Calculated properties

With PET-OMat-S (machine-learned potential), we obtain for Y_Sb^{×} in YPb2SbO6 (C2/m) (40-atom supercell, referenced to the pure elements) an E_form of -1.58 eV. Calculations on Ta4SiC2 (Cmcm) with r²SCAN yield a density of states N(E) averaged over approximately EF ± 0.4 eV of 0.344 states/eV per atom. Calculations on the (1 1 0) MgCN2 surface (I-42d) (film thickness 6.3 Å) with HISS yield a calculated band gap of 6.16 eV. Calculations on LiAgCuTaTe4 (P222) with PET-OMat-S (machine-learned potential) yield a V/N of 31.9 Å^3/atom.